Simulation summary

Formula	Symmetry	System	Functional	Result
triclinic AlGa$_{2}$P$_{2}$As	No. 1	neutral missing gallium atom ($\mathrm{v_{Ga}}$) (site 3 of 4), supercell of 24 atoms	HSE06	calculated widest gap in the density of states around E$_{F}$ 1.548 eV; calculated highest occupied to lowest unoccupied eigenvalue gap 0.000 eV
orthorhombic Al$_{2}$Ca$_{3}$Si$_{2}$(010)	No. 71	d$_{slab}$ = 6.7 Å	LDA	workfunction 3.37 eV